DFT results

2×1-reconstructed Si(100) slab with both atoms of every dimer singly Cl-terminated, C atom (bonded to 3 H and N; one of 2 alike) of intact adsorbed 1,3-dimethylimidazol-2-ylidene, surface coverage 0.85 nm⁻²; r2SCAN on r2SCAN+rVV10 geometries (remark: a bond of the surface opens); Bader charge of C (ground state): 0.40 e; Bader charge of C (with the core hole, counting its charge): -0.79 e; adsorbate's gain of Bader electrons with the core hole (which overstates the charge transfer): 0.19; range of the initial-state C 1s shifts over the like atoms (highest less lowest): 0.30 eV
α-cristobalite SiO2 (101) with silanol number αOH = 4.9 nm⁻² (single silanols), C atom (in C9H23HfN2O; bonded to 3 H and N; 3.9 Å above the adsorbate-free surface's top heavy atom) of the adsorbed product of the step O-Hf(NEtMe)3* + iPrOH → O-Hf(NEtMe)2(OiPr)* + HNEtMe (earlier: Hf(NEtMe)4 binds at O-H and loses NEtMe as HNEtMe), surface coverage 0.61 nm⁻²; r2SCAN on r2SCAN+rVV10 geometries (remark: the product may have lower forms); Bader charge of C (ground state): 0.39 e; Bader charge of C (with the core hole, counting its charge): -0.74 e; adsorbate's gain of Bader electrons with the core hole (which overstates the charge transfer): 0.09
hydroxylated monoclinic HfO2(-111), with 2.3 terminal OH and 2.3 bridging OH per nm², C atom (bonded to 2 H and 2 C; one of 2 alike) of intact adsorbed trimethyl(pyrrolidino)silane, coverage 0.76 per nm²; r2SCAN on r2SCAN+rVV10 geometries; Bader charge of C (ground state): 0.07 e; Bader charge of C (with the core hole, counting its charge): -1.06 e; adsorbate's gain of Bader electrons with the core hole (which overstates the charge transfer): 0.10
pristine Ru(0001), C atom (in C14H16Ru; bonded to 3 C and Ru; one of 2 alike) of reacted Ru(EtCp)2 (split into C14H16Ru (on Ru) and 2 × H (on Ru)), surface coverage 0.99 nm⁻²; r2SCAN on r2SCAN+rVV10 geometries (remark: other products may be lower; the hole is probably overscreened in this small cell); Bader charge of C (with the core hole, counting its charge): -1.20 e; adsorbate's gain of Bader electrons with the core hole (which overstates the charge transfer): 0.67
hydroxylated monoclinic ZrO2(-111) surface (4.5 bridging OH/nm²), C atom (in C4H9S; bonded to 3 H and C) of reacted BuSH (split into C4H9S (on Zr) and H (on O)), surface coverage 0.75 nm⁻²; r2SCAN on r2SCAN+rVV10 geometries (remark: other products may be lower); Bader charge of C (ground state): 0.00 e; Bader charge of C (with the core hole, counting its charge): -1.10 e; adsorbate's gain of Bader electrons with the core hole (which overstates the charge transfer): 0.09
bare TiN(100), C atom (bonded to 2 H and 2 C; one of 2 alike) of intact adsorbed BuSH, coverage 0.86 per nm²; r2SCAN on r2SCAN+rVV10 geometries (remark: the hole is probably overscreened in this small cell); Bader charge of C (with the core hole, counting its charge): -1.09 e; adsorbate's gain of Bader electrons with the core hole (which overstates the charge transfer): 0.56
clean Si-Co-Si trilayer-terminated CoSi2(111), C atom (in C4H10Ga; bonded to 2 H, C and Ga; one of 2 alike) of reacted GaEt3 (split into C4H10Ga (on Co and Si) and C2H5 (on Si)), surface coverage 0.91 nm⁻²; r2SCAN on r2SCAN+rVV10 geometries (remark: other products may be lower); Bader charge of C (ground state): -0.32 e; Bader charge of C (with the core hole, counting its charge): -1.15 e; adsorbate's gain of Bader electrons with the core hole (which overstates the charge transfer): 0.54
Mo(110), with half a layer of O in threefold hollows (2×1), C atom (bonded to H, O and 2 C) of intact adsorbed iPrOH, coverage 0.89 per nm²; r2SCAN on r2SCAN+rVV10 geometries; Bader charge of C (ground state): 0.40 e; Bader charge of C (with the core hole, counting its charge): -0.67 e; adsorbate's gain of Bader electrons with the core hole (which overstates the charge transfer): 0.39
hydroxyl-terminated α-Al2O3(0001) at a bridging OH coverage of 15.3 nm⁻², C atom (in C4H10Al; bonded to 2 H, C and Al; one of 2 alike) of the adsorbed product of the step O-H* + AlEt3 → O-AlEt2* + C2H6, surface coverage 0.73 nm⁻²; r2SCAN on r2SCAN+rVV10 geometries (remark: the product may have lower forms); Bader charge of C (ground state): -0.62 e; Bader charge of C (with the core hole, counting its charge): -1.28 e; adsorbate's gain of Bader electrons with the core hole (which overstates the charge transfer): 0.10; range of the initial-state C 1s shifts over the like atoms (highest less lowest): 0.07 eV
pristine Ir(111), C atom (bonded to 3 H and C; one of 2 alike) of intact adsorbed AlMe2(OiPr), surface coverage 0.98 nm⁻²; r2SCAN on r2SCAN+rVV10 geometries (remark: partly dissociated, with a bond stretched by over 18%); Bader charge of C (ground state): -0.01 e; Bader charge of C (with the core hole, counting its charge): -1.10 e; adsorbate's gain of Bader electrons with the core hole (which overstates the charge transfer): 0.40; range of the initial-state C 1s shifts over the like atoms (highest less lowest): 0.08 eV
bare RuAl(110), C atom (bonded to 3 F and C; one of 2 alike) of intact adsorbed hexafluoroacetylacetone (enol), coverage 1.00 per nm²; r2SCAN on r2SCAN+rVV10 geometries; Bader charge of C (ground state): 1.82 e; Bader charge of C (with the core hole, counting its charge): 0.82 e; adsorbate's gain of Bader electrons with the core hole (which overstates the charge transfer): 0.68; range of the initial-state C 1s shifts over the like atoms (highest less lowest): 0.06 eV